Q: What does HSE06 ΔSCF on r2SCAN+rVV10 geometries give for an O atom (bonded to H and C; donating an H bond to O) of intact adsorbed acetic acid on dried amorphous SiO2 substrate with exposed, strained silicon sites and 1.4 × 10¹⁴ free OH groups per cm² (coverage 0.69 × 10¹⁴ cm⁻²) (remark: its lab check passed, but had no case like this; one small patch, and a learned potential made the glass; the surface is metastable, as it has a lower form; at best metastable, as a reacted form is lower)?
A: The core-level O 1s binding energy (from the vacuum level of the adsorbate-free surface, calibrated to one measured line) is 540.39 eV and the core-level O 1s binding-energy shift (relative to the substrate's own line) is 2.23 eV.